Computed values

compound; symmetry; case; theory; remark; result
monoclinic HfO2; P21/c; Zr on Hf's site next to interstitial O, charge 0, on the O site with 3 Hf at 2.04 to 2.14 Å, atom: Hf with 8 O at 2.05 to 2.43 Å, 2.4 Å from the defect; HSE06 ΔSCF on r2SCAN geometries; "such values missed their lab check, which had only other elements; the frozen core may make Hf's shifts 10 to 20% too large"; core-level Hf 4f binding-energy shift (relative to the perfect crystal) 0.26 eV
ordered Hf0.5Zr0.5O2; Pc, monoclinic; substitutional nitrogen on the oxygen site neighboring substitutional carbon on the oxygen site, polar orthorhombic phase, Hf and Zr in alternate (001) planes, charge -1, on the O site with 2 Hf at 2.12 to 2.24 Å and 2 Zr at 2.15 to 2.26 Å and the O site with 2 Zr at 2.04 to 2.16 Å and 1 Hf at 2.13 Å, atom: Hf with 5 O at 2.03 to 2.36 Å, 1 N at 2.07 Å and 1 C at 2.31 Å, 2.1 Å from the defect; HSE06 ΔSCF on r2SCAN geometries; "such values missed their lab check, which had only other elements; the frozen core may make Hf's shifts 10 to 20% too large"; core-level Hf 4f binding-energy shift (relative to the perfect crystal) -1.24 eV
amorphous HfO2 on amorphous SiO2; -; "Hf atom (bonded to 7 O at 2.06 to 2.33 Å; 3.3 Å into the amorphous HfO2 from the interface) in a stack"; HSE06 ΔSCF; "atoms' shifts narrowly missed their lab check; one small model of the interface; the frozen core made Hf's shifts 21% too large in test molecules"; core-level Hf 4f binding-energy shift (relative to the mean line inside the amorphous HfO2) 0.20 eV
non-crystalline HfO2 layer over a non-crystalline Al2O3 underlayer; -; "Hf atom (bonded to 6 O at 1.99 to 2.63 Å; 2.1 Å from the defect's centre; 2.8 Å into the amorphous HfO2 from the interface) at an O vacancy (charge 0; 1.7 Å into the amorphous HfO2 from the interface) in a stack"; PBEsol ΔSCF on HSE06 geometries; "atoms' shifts narrowly missed their lab check; one small model of the interface; the frozen core made Hf's shifts 21% too large in test molecules"; "core-level Hf 4f binding-energy shift (relative to the mean line inside the amorphous HfO2 without the defect) 0.07 eV; initial-state part of the Hf 4f shift (relative to the mean line inside the amorphous HfO2 without the defect) 0.43 eV; final-state (screening) part of the Hf 4f shift (relative to the mean line inside the amorphous HfO2 without the defect) -0.36 eV"
amorphous SiO2 with an orthorhombic Hf0.5Zr0.5O2(100) overlayer; -; "Hf atom (bonded to 5 O at 1.94 to 2.32 Å and 1 Zr at 3.38 Å; 1.8 Å from the defect's centre; 1.5 Å into the orthorhombic Hf0.5Zr0.5O2 from the interface) at an O vacancy (charge -2; 1.8 Å into the orthorhombic Hf0.5Zr0.5O2 from the interface) in a stack"; PBEsol ΔSCF on HSE06 geometries; "atoms' shifts narrowly missed their lab check; one small model of the interface; the alloy is an ordered stand-in; the frozen core made Hf's shifts 21% too large in test molecules"; "core-level Hf 4f binding-energy shift (relative to the mean line inside the orthorhombic Hf0.5Zr0.5O2 without the defect) -1.65 eV; initial-state part of the Hf 4f shift (relative to the mean line inside the orthorhombic Hf0.5Zr0.5O2 without the defect) -1.00 eV; final-state (screening) part of the Hf 4f shift (relative to the mean line inside the orthorhombic Hf0.5Zr0.5O2 without the defect) -0.65 eV"
non-crystalline HfO2 layer over a non-crystalline InGaZnO4 underlayer; -; "Hf atom (bonded to 7 O at 1.99 to 2.50 Å; 5.3 Å into the amorphous HfO2 from the interface) in a stack"; HSE06 ΔSCF; "atoms' shifts narrowly missed their lab check; one small model of the interface; the frozen core made Hf's shifts 21% too large in test molecules"; core-level Hf 4f binding-energy shift (relative to the mean line inside the amorphous HfO2) -0.22 eV
amorphous HfO2 between TiN(001) electrodes with 5.2 more O per nm²; -; "Hf atom (bonded to 6 O at 2.00 to 2.31 Å and 1 F at 2.08 Å; bonded to the added F; 3.2 Å into the amorphous HfO2 from the electrode's outer plane) at interstitial F (2.5 Å into the amorphous HfO2 from the electrode's outer plane) in a stack"; PBEsol ΔSCF on r2SCAN geometries; "atoms' shifts narrowly missed their lab check; one small model of the interface; the stack has a lower, rebuilt form; includes a wider rearrangement of the stack; atoms move off their sites; the shift's zero is unsure by a few tenths of an eV; the frozen core made Hf's shifts 21% too large in test molecules"; "core-level Hf 4f binding-energy shift (relative to the mean line 3 to 5.5 Å from the metal in the amorphous HfO2 without the defect) -0.13 eV; initial-state part of the Hf 4f shift (relative to the mean line 3 to 5.5 Å from the metal in the amorphous HfO2 without the defect) -0.13 eV; final-state (screening) part of the Hf 4f shift (relative to the mean line 3 to 5.5 Å from the metal in the amorphous HfO2 without the defect) 0.00 eV"
non-crystalline HfO2 layer over a non-crystalline In3GaZn2O8 underlayer; -; "Hf atom (bonded to 6 O at 2.04 to 2.24 Å and 1 Hf at 3.73 Å; 2.1 Å from the defect's centre; 6.0 Å into the amorphous HfO2 from the interface) at an O vacancy (charge 0; 4.4 Å into the amorphous HfO2 from the interface) in a stack"; HSE06 ΔSCF; "atoms' shifts narrowly missed their lab check; one small model of the interface; the frozen core made Hf's shifts 21% too large in test molecules"; core-level Hf 4f binding-energy shift (relative to the same atom without the defect) -0.56 eV
Al-doped HfO2/SiO2/Si(001); -; "Hf atom (bonded to 5 O at 1.93 to 2.21 Å; 0.5 Å into the amorphous SiO2 from the SiO2/HfO2 interface nearest the channel's upper face) in a stack"; r2SCAN ΔSCF on HSE06 geometries; "atoms' shifts narrowly missed their lab check; one small model of the interface; a final state kept from drawing electrons into an empty level; the frozen core made Hf's shifts 21% too large in test molecules; includes this model's interface dipole"; core-level Hf 4f binding-energy shift (relative to the mean line inside the amorphous HfO2) -0.52 eV
HfO2 on Si(001); -; "Hf atom (bonded to 5 O at 1.99 to 2.25 Å; 2.0 Å from the defect's centre; 2.7 Å into the amorphous HfO2 from the interface) at an O vacancy (charge 0; 4.2 Å into the amorphous HfO2 from the interface) in a stack"; PBEsol ΔSCF on HSE06 geometries; "atoms' shifts narrowly missed their lab check; one small model of the interface; the frozen core made Hf's shifts 21% too large in test molecules"; "core-level Hf 4f binding-energy shift (relative to the mean line inside the amorphous HfO2 without the defect) -0.46 eV; initial-state part of the Hf 4f shift (relative to the mean line inside the amorphous HfO2 without the defect) 0.09 eV; final-state (screening) part of the Hf 4f shift (relative to the mean line inside the amorphous HfO2 without the defect) -0.55 eV"
α-Al2O3; -; substitutional hafnium on the aluminum site, charge -1, atom: Hf with 6 O at 2.03 to 2.22 Å, part of the defect; HSE06 ΔSCF on r2SCAN geometries; "such values missed their lab check, which had only other elements; the frozen core may make Hf's shifts 10 to 20% too large"; core-level Hf 4f binding-energy shift (relative to Hf on Al's site at charge +1) -2.96 eV